{"formula": "intermetallic ZrFe4Rh", "sg": "F-43m", "xc": "r2SCAN meta-GGA", "Im ε_inter at ħω = 0.5 eV": 46, "Im ε_inter at ħω = 0.75 eV": 42, "Im ε_inter at ħω = 1 eV": 66, "Im ε_inter at ħω = 1.25 eV": 43, "Im ε_inter at ħω = 1.5 eV": 41, "Im ε_inter at ħω = 2 eV": 28}
{"formula": "strontium iron tungstate", "sg": "P-1", "xc": "HSE06 hybrid DFT", "computed E_g [eV]": 2.01}
{"formula": "YZnCl5 (yttrium zinc chloride)", "sg": "C2/c", "xc": "r2SCAN with spin–orbit coupling", "valence-band spin-splitting energy [meV]": 0.00, "VB spin-splitting coefficient α [eV Å]": 0.00, "spin-orbit-induced spin splitting in the conduction band [meV]": 0.00, "k-linear conduction-band spin-splitting coefficient [eV Å]": 0.00}
{"formula": "intermetallic GaSn", "sg": "Pmmn", "xc": "r2SCAN meta-GGA", "heat of formation [eV/atom]": 0.20}
{"formula": "RbSbB2O6", "sg": "Pmn21", "case": "121Sb Mössbauer spectrum", "xc": "r2SCAN meta-GGA", "Sb IS vs. InSb [mm/s]": 9.96, "Sb Mössbauer quadrupole coupling constant e²qQ [mm/s]": 2.71, "zz component of the Sb electric-field-gradient tensor in its principal axis system [×10²¹ V/m²]": -6.17, "quadrupole asymmetry parameter for antimony": 0.45}
{"formula": "Bi4Te3Se3", "sg": "R3m", "xc": "r2SCAN+rVV10", "centroid of the occupied Te 5p PDOS (E_VBM = 0) [eV]": -2.20, "number of electrons in occupied 4p states per Se atom": 4.6, "centroid of the occupied Se 4p PDOS (E_VBM = 0) [eV]": -2.54}
{"formula": "C14 Os2Yb", "case": "189Os Mössbauer spectrum", "xc": "r2SCAN meta-GGA", "average Mössbauer isomer shift with respect to the iridium-189 source [mm/s]": -1.53}
{"formula": "intermetallic Cr2CoNi3", "sg": "P2/c", "xc": "r2SCAN meta-GGA", "closest Cr–Co contact distance [Å]": 2.47, "closest Cr–Ni contact distance [Å]": 2.47, "nearest-neighbour spacing d(Ni–Ni) [Å]": 2.48}
{"formula": "Nb5Si3", "sg": "I4/mcm", "xc": "r2SCAN meta-GGA", "G [GPa]": 134, "elastic modulus (E) [GPa]": 330, "Poisson coefficient": 0.23, "mass per unit volume [g/cm^3]": 7.07, "bulk modulus [GPa]": 205, "universal elastic anisotropy index": 0.03, "measured": "Young's modulus 330 GPa, density 7.16 g/cm³"}
{"formula": "Ca2Rh5AlSi2 (calcium rhodium aluminum silicide)", "sg": "P4/mbm", "xc": "r2SCAN meta-GGA", "bulk elastic modulus [GPa]": 147}
{"formula": "intermetallic RhZnAl4", "sg": "I4_1/amd", "xc": "r2SCAN meta-GGA", "heat of formation [eV/atom]": -0.41}
{"formula": "Ag2SiSe3", "sg": "Cmc2_1", "xc": "r2SCAN+rVV10", "44 component of the elastic stiffness tensor in Voigt notation [GPa]": 10.1, "55 component of the elastic stiffness tensor in Voigt notation [GPa]": 13.8, "66 component of the elastic stiffness tensor in Voigt notation [GPa]": 12.6}
{"formula": "intermetallic YSc2Ni", "sg": "Immm", "xc": "r2SCAN meta-GGA", "zz component of the Ni electric-field-gradient tensor in its principal axis system [×10²¹ V/m²]": 3.92, "quadrupole asymmetry parameter for nickel": 0.99, "magnitude of e²qQ/h at the Ni site [MHz]": 15.4, "highest nuclear quadrupole resonance frequency of nickel [MHz]": 8.85}
{"formula": "Cs2AgPdBr5 (cesium silver palladium bromide)", "sg": "P4/mmm", "xc": "r2SCAN+rVV10", "average net Bader charge per Cs atom [e]": 0.85, "average net Bader charge per Ag atom [e]": 0.56, "average net Bader charge per Pd atom [e]": 0.41, "average net Bader charge per Br atom [e]": -0.53}
{"formula": "intermetallic Nb2V3Ni", "sg": "P6_3/mmc", "xc": "r2SCAN meta-GGA", "G [GPa]": 77.1, "elastic modulus (E) [GPa]": 205, "Poisson coefficient": 0.33, "mass per unit volume [g/cm^3]": 7.60, "bulk modulus [GPa]": 202, "universal elastic anisotropy index": 0.10}
{"formula": "Ni2IBr3", "sg": "P-3m1", "xc": "r2SCAN+U+rVV10", "Weiss constant θ [K]": 40}
{"formula": "CuBaSb2Te4", "sg": "Cmcm", "xc": "r2SCAN+rVV10", "barium 5d density of states at the Fermi energy per eV per barium atom": 0.085, "copper 3d density of states at the Fermi energy per eV per copper atom": 0.013, "antimony 5s density of states at the Fermi energy per eV per antimony atom": 0.010, "antimony 5p density of states at the Fermi energy per eV per antimony atom": 0.43, "tellurium 5s density of states at the Fermi energy per eV per tellurium atom": 0.016, "tellurium 5p density of states at the Fermi energy per eV per tellurium atom": 0.099}
{"formula": "intermetallic Nb3Mo3AlSn", "sg": "R3", "xc": "r2SCAN meta-GGA", "zz component of the Nb electric-field-gradient tensor in its principal axis system [×10²¹ V/m²]": 6.29, "quadrupole asymmetry parameter for niobium": 0.80, "magnitude of e²qQ/h at the Nb site [MHz]": 48.7, "highest nuclear quadrupole resonance frequency of niobium [MHz]": 7.67, "zz component of the Mo electric-field-gradient tensor in its principal axis system [×10²¹ V/m²]": 9.73, "quadrupole asymmetry parameter for molybdenum": 0.61}
{"formula": "Na3U3NpN8 (sodium uranium neptunium nitride)", "sg": "R-3m", "xc": "r2SCAN meta-GGA", "net magnetic moment μ [μ_B/atom]": 0.00}
{"formula": "intermetallic NiRhIr2", "sg": "Pmm2", "xc": "r2SCAN meta-GGA", "cell volume per atom [Å³ per atom]": 13.3}
{"formula": "AgCu2F6 (silver copper fluoride)", "sg": "P2_1/c", "xc": "r2SCAN+U", "E above hull [meV/atom]": 16, "mass per unit volume [g/cm^3]": 5.13}
{"formula": "intermetallic CrNiIr2", "sg": "P4/mmm", "xc": "r2SCAN meta-GGA", "net magnetic moment μ [μ_B/atom]": 0.39}
{"formula": "AgMgIn4Se8 (silver magnesium indium selenide)", "sg": "R3m", "xc": "r2SCAN+rVV10", "ħω_p [eV]": 1.49, "RMS Fermi velocity [×10⁵ m/s]": 1.62, "product of electrical resistivity ρ and carrier mean free path λ [×10⁻¹⁶ Ω m²]": 39.2, "smallest principal plasma frequency [eV]": 1.42, "largest intraband plasma frequency [eV]": 1.52, "product of resistivity and electron mean free path along the most favourable axis [×10⁻¹⁶ Ω m²]": 38.9}
{"formula": "LiAgSiF6", "sg": "P-31c", "xc": "r2SCAN meta-GGA", "energy spacing of the two uppermost valence bands [eV]": 0.00}
{"formula": "ScTaCo2Sb2 (scandium tantalum cobalt antimonide)", "sg": "Pmn2_1", "xc": "r2SCAN meta-GGA", "cell volume per atom [Å³ per atom]": 17.8}
{"formula": "Al(SO4)F", "sg": "C2/c", "xc": "r2SCAN meta-GGA", "electron effective mass at 22° from the normal to the bc plane [m₀]": 0.52, "electron m* (∥ b) [m₀]": 0.53, "m_e* at 22° from c [m₀]": 0.58}
{"formula": "intermetallic Sc4CoIr2", "sg": "R-3m", "xc": "r2SCAN meta-GGA", "maximum local spin magnetic moment μ_spin within a sphere [Bohr magnetons]": 1.22}
{"formula": "FeK2Cl2F2", "sg": "C2/m", "xc": "r2SCAN+U", "closest Fe–F contact distance [Å]": 1.92, "closest K–F contact distance [Å]": 2.56, "closest Fe–Cl contact distance [Å]": 2.64}
{"formula": "intermetallic Y3Mg4Au4", "sg": "Immm", "xc": "r2SCAN meta-GGA", "energy width ΔE of the hyperbolic window [eV]": 0.00, "⟨ε_2^inter⟩ (800–2500 nm)": 39}
{"formula": "Tl2SrNpSe4 (thallium strontium neptunium selenide)", "sg": "P2/m", "xc": "r2SCAN+rVV10", "number of electrons in occupied 6s states per Tl atom": 1.9, "centroid of the occupied Tl 6s PDOS (E_VBM = 0) [eV]": -4.64, "number of electrons in occupied 6p states per Tl atom": 0.9, "number of electrons in occupied 6d states per Np atom": 2.3, "number of electrons in occupied 5f states per Np atom": 3.9, "centroid of the occupied Np 5f PDOS (E_VBM = 0) [eV]": -1.29}
{"formula": "MnCrVSe4", "sg": "Cm", "xc": "r2SCAN meta-GGA", "magnitude of e²qQ/h at the Cr site [MHz]": 4.32, "highest nuclear quadrupole resonance frequency of chromium [MHz]": 2.16, "zz component of the V electric-field-gradient tensor in its principal axis system [×10²¹ V/m²]": -2.30, "quadrupole asymmetry parameter for vanadium": 0.70, "magnitude of e²qQ/h at the V site [MHz]": 2.89, "highest nuclear quadrupole resonance frequency of vanadium [MHz]": 0.587}
{"formula": "C10H6N2S2", "sg": "C2/c", "xc": "r2SCAN+rVV10", "E above hull [meV/atom]": 256, "E_coh [eV/atom]": 5.25, "mass per unit volume [g/cm^3]": 1.68}